First-principles data

Task: estimate the LDA on r²SCAN geometries result for glide on (001) with slip vector 1/2[110] in ScAl₃ (Pm3̄m, no. 221) (cut between adjacent atomic planes with a spacing of 2.04 Å) (remark: not checked against measurements).
Answer: unstable SFE with out-of-plane relaxation only 1129 mJ/m² and γ-surface energy at the full slip vector, atoms relaxed only perpendicular to the slip plane 372 mJ/m²

Q: What does rev-vdW-DF2 on r²SCAN+rVV10 geometries give for the reaction Ge-O + HF → Ge-F + H-O of one molecule with one Ge-O bond in GeO₂ (amorphous) (at one 1.76 Å bond picked as typical, with the attacked Ge bonded to O at 1.74, O at 1.76, O at 1.76 and O at 1.77 Å, and the leaving O to 2 Ge at an angle of 126° to the bond) (remark: not checked against measurements; a learned potential made the glass)?
A: The encounter complex energy relative to the infinitely separated molecule and glass is -0.35 eV.

Task: estimate the r²SCAN + spin-orbit coupling result for CsCl-type RuSc (relaxed using the r2SCAN functional).
Answer: ρ₀λ figure of merit in the constant-mean-free-path approximation 6.62 ×10⁻¹⁶ Ω m²

Q: What does HSE06 on r²SCAN+rVV10 geometries give for layered hexagonal (held flat) Al0.67Sc0.33N with Mg on 18.8% of the cation sites and compensating vacancies on 6.25% of the N sites (stress-free, one quasi-random Al23Sc16Mg9N45 cell) (remark: not checked against measurements)?
A: The highest occupied level relative to that of the wurtzite phase, aligned at the anions is 0.56 eV and the conduction band minimum relative to that of the wurtzite phase, anion-aligned is 0.03 eV.

Q: What does LDA give for wurtzite AlN with Mg on 25% of the cation sites and Ti on 25% of the cation sites (stress-free, one quasi-random Al24Mg12Ti12N48 cell) (remark: the same calculation in r2SCAN+rVV10 missed its lab check)?
A: The ion-clamped dielectric constant perpendicular to c is 5.69 and the high-frequency dielectric constant parallel to the c axis is 6.09.

Task: estimate the B2GP-PLYP-D3(BJ)//ωB97X-D3(BJ) result for the gas-phase electron collision with CH₂=CF that yields a singly charged atomic fluorine cation, neutral CH₂C and 2 free electrons (parent molecule: 1-fluorovinyl radical) (remark: not checked against measurements).
Answer: thermochemical threshold at 0 K 21.27 eV

Q: What does rev-vdW-DF2 give for adsorbed layer of Ni atoms on Si-terminated NiSi₂(111) (in-plane cell area 1.15 nm²) (remark: the surface itself rearranges)?
A: The Φ at 18.2 adsorbates per nm² is 4.77 eV and the mean atoms-in-molecules (Bader) net charge per adsorbate at 18.2 per square nanometre is -0.27 e.

Q: What does ωB97M-V/SMD//B3LYP-D4 give for TS2 for Si–N bond cleavage in Si(NH₂)₃-NHBH₂ (SiBN cluster model) by aqueous HF₂⁻ (3 further explicit waters, etchant at 1 mol/L, associative path; at this point: H transfer)?
A: The bond order (Wiberg) of the Si–N linkage to the departing fragment is 0.56, the IAO-derived charge of the silicon center is 1.74 e and the leaving-nitrogen IAO charge is -0.91 e.